Computed values

According to r2SCAN+D3(BJ)-ATM, MoNb2WSe8 in Pmm2 has a mean atomic volume of 21.5 Å³ per atom.
According to r2SCAN, Sc2S3 in Fddd (-1.6% uniaxial strain along [001]) has a mean atomic volume of 21.2 Å³ per atom.
At the PBEsol level, NpBr4 in I41/amd (+2.25% biaxial strain in the (100) plane) shows a mean atomic volume of 30.9 Å³ per atom.
According to PET-MAD-S 1.6 (machine-learned potential), AgIn3Sb2Te2 in P-4m2, #115 has a mean atomic volume of 34.5 Å³ per atom.
At the PBEsol level, W2Co3PtNi2 in Pmm2, #25 (uniaxial [001] strain of -1.5%) shows a mean atomic volume of 12.0 Å³ per atom.
According to SOGGA, CuAgAs2N4 in I-4, #82 has a mean atomic volume of 11.8 Å³ per atom.
At the PET-MAD-S 1.6 (machine-learned potential) level, SrFeN2 in Cmce, #64 shows a mean atomic volume of 13.6 Å³ per atom.
At the MACE-MPA-0 (machine-learned potential) level, Cu7Ag in P-6m2, #187 (ε_biax = +1.5% in the (10-10) plane) shows a mean atomic volume of 13.1 Å³ per atom.
At the rVV10 level, Hf2MnSe3S3 in Cm shows a mean atomic volume of 23.0 Å³ per atom.
According to PBEsol, tetragonal CsAuBr3 perovskite in I4/mmm (-2.4% biaxial strain in the (001) plane) has a mean atomic volume of 31.6 Å³ per atom.
At the vdW-DF3-opt2 level, ScGeTe4 in Cmc2_1, #36 (pressurized to 1.5 GPa) shows a mean atomic volume of 27.7 Å³ per atom.
At the MACE-MPA-0+D3(BJ) (machine-learned potential) level, SrZrP2O8 in P-3m1, #164 shows a mean atomic volume of 14.4 Å³ per atom.
At the r2SCAN+rVV10 level, LiFeHfTiO6 in R3 shows a mean atomic volume of 10.6 Å³ per atom.
At the HSE06 level, BeCdHgTe3 in Cm shows a mean atomic volume of 30.4 Å³ per atom.
At the r2SCAN level, Hf2Nb2Si3 in C2/m, #12 shows a mean atomic volume of 17.6 Å³ per atom.
At the PET-OMat-S (machine-learned potential) level, La3Ni2N6 in I4/mmm, #139 shows a mean atomic volume of 13.4 Å³ per atom.